formula  symmetry  system  functional  remark  result
amorphous In-Ga-Zn-O (In:Ga:Zn = 2:1:1)  -  O atom (bonded to 3 In and 1 Zn at 2.01 to 2.21 Å), defect-free quenched configuration #3  LAK on r2SCAN geometries  such values missed their lab check; a learned potential made the glass  ¹⁷O NMR quadrupolar coupling parameter C_Q 3.98 MHz
gas-phase reaction WF2(OH)4 → WF(OH)4 + F  -  -  a collision-limit estimate on ωB97M-V//PBE0-D3(BJ)  not checked against measurements  log10 of an upper bound on the high-pressure rate constant in s⁻¹ at 200 °C -31.8; log10 of an upper bound on the high-pressure rate constant in s⁻¹ at 300 °C -23.4; log10 of an upper bound on the high-pressure rate constant in s⁻¹ at 400 °C -17.5
first intermediate in the aqueous cleavage of the Si-O bond of Si(OH)3-OSn(OH)3 (a cluster model of a silicate of Sn) by HF with H3O⁺  -  3 further explicit waters, etchant at 1 mol/L, its parts already together, associative path; at this point: adduct  B3LYP-D4/C-PCM  -  d(Si–O) for the bond to the leaving group 1.722 Å; Si–F bond distance (new bond) 1.744 Å; entering group–reaction centre–leaving group bond angle 179 °
single Cu adatom on a single pseudomorphic layer of Ag on Pt(111)  -  -  transition-state theory on r2SCAN+rVV10 with PBEsol's prefactor  not checked against measurements; the slab's magnetism may be an artefact; the added element's arrangement is assumed  hopping rate per path in the easiest direction at 25 °C 9.1e+10 s⁻¹
B2H6 on hydroxyl-covered monoclinic HfO2 (-111) with μ1-OH, bridging OH and H2O densities of 2.3, 2.3 and 2.3 nm⁻², respectively  -  adsorbed as the whole molecule, 0.76 per square nanometre  ωB97M-V//r2SCAN+rVV10  not checked against measurements  E_ad (negative values indicate attraction to the surface) -0.48 eV
amorphous Al2O3 film on amorphous SiO2  -  Si atom (bonded to 3 O at 1.63 to 1.71 Å and 1 Al at 2.39 Å; 1.5 Å from the defect's centre; 0.3 Å into the amorphous Al2O3 from the interface) at an O vacancy (charge 0; 0.6 Å into the amorphous Al2O3 from the interface) in a stack  PBEsol ΔSCF on HSE06 geometries  atoms' shifts narrowly missed their lab check; one small model of the interface; the frozen core made Si's shifts 12% too large in test molecules  Si 2p CLS vs. the same atom with the defect absent -0.81 eV; initial-state contribution to the Si 2p core-level shift relative to the same atom without the defect -0.30 eV; final-state term of ΔE_B(Si 2p) relative to the same atom in the defect-free model -0.51 eV
amorphous In-Ga-Zn-O (In:Ga:Zn = 3:1:1)  -  Ga atom (bonded to 4 O; 2.47 Å from the defect) at interstitial H (charge -1; as a hydroxyl; nearest metals Zn at 2.3 Å, Zn at 2.4 Å, Ga at 2.5 Å, Ga at 2.6 Å and In at 2.6 Å)  HSE06 on r2SCAN geometries  such values missed their lab check; a learned potential made the glass; it may ionize in a larger cell; metals trap two of the electrons, and in HSE06 such forms are almost never as stable as charge +1  ⁷¹Ga C_Q -19.6 MHz
magnesium- and silicon-codoped wurtzite GaN, with 8.33% and 8.33% of cation sites occupied, respectively  -  (0001) film, equibiaxial strain -2%, one SQS realization (Ga40Mg4Si4N48), single polarization domain  DFT-LDA  not checked against measurements  piezoelectric coefficient e33 0.62 C m⁻²; piezoelectric coefficient e31 -0.67 C m⁻²; piezoelectric coefficient e15 -0.45 C m⁻²; thin-film piezoelectric stress constant e31,f (clamped) -0.83 C m⁻²
monoclinic gallia  -  Zn dopant on a Ga site (ZnGa), charge -1, on the Ga site with 6 O at 1.94 to 2.07 Å, atom: Ga with 6 O at 1.90 to 2.10 Å, 3.0 Å from the defect  HSE06 ΔSCF on r2SCAN geometries  such values missed their lab check, which had only other elements  ΔE_B(Ga 2p) relative to the same site in the perfect lattice -0.52 eV; Ga 2p BE shift referenced to the mean over Ga sites in the pristine host -0.57 eV
hydroxylated m-ZrO2(-111) with 4.5 bridging OH/nm²  -  H2 adsorbed on a full inhibitor layer of 3-hexyne (bound by hexyne + H* → C6H11*; 3.0 per nm²), in-plane cell area 1.33 nm²  r2SCAN+rVV10  this method missed its lab check on layers' densities and losses  molecular ΔE_ads (negative for binding) -0.08 eV
diamond cubic elemental silicon  Fd-3m, #227  Au-B pair (AuSi–BSi), charge +1, spin 1/2, about C3v symmetry, nucleus: Si with 4 Si at 2.35 to 2.39 Å, 3.61 Å from the atom with the most spin, mean of 3 alike  PBEsol on HSE06 geometries  sensitive to the k-mesh; the isotropic part lacks core polarization  Si-29 contact hyperfine constant -26.4 MHz; b(²⁹Si) (A∥ = a + 2b) -5.47 MHz
model SiOCH: methylated a-SiO2, 2.8 Si-CH3 nm⁻², 1.4 OH nm⁻²  -  reaction O-H* + Ru(EtCp)2 → O-Ru(EtCp)* + EtCpH (Ru(EtCp)2 = bis(ethylcyclopentadienyl)ruthenium) at a full inhibitor layer of tris(dimethylamino)(methyl)silane (bound by SiMe(NMe2)3 + H* → SiC5H15N2* + C2H7N; 0.7 per nm²), 1.45 nm² supercell, gas pressure 10 Pa  transition-state theory on optB88-vdW//r2SCAN+rVV10  not checked against measurements; one patch of a glass that a learned potential made; the slab may have a lower form; with estimated vibrations  log10 of the site-normalised net rate (s⁻¹) at 150 °C, parallel reactions not considered -20.6; log10 of the site-normalised net rate (s⁻¹) at 250 °C, parallel reactions not considered -15.8; log10 of the site-normalised net rate (s⁻¹) at 350 °C, parallel reactions not considered -12.6